formula  symmetry  system  functional  shortest bond length of Be at the dislocation core in the 0 charge state [Å]  Löwdin Q(Be), core site, charge state 0 [e]  distance of the lowest-energy site from the dislocation core centre, charge state 0 [Å]  excess Voronoi volume of its most stable site in the clean dislocation core, for charge state 0 [%]
silicon carbide  #186  Be_Si at the Si core of the basal-plane 30° Shockley partial dislocation, 4H polytype, Burgers vector 1/3⟨1-100⟩, line along ⟨11-20⟩, glide plane (0001), core structure: glide set, with its core atoms paired along the line, one defect per 12.3 Å of line  r2SCAN  1.76  1.49  0.5  11.6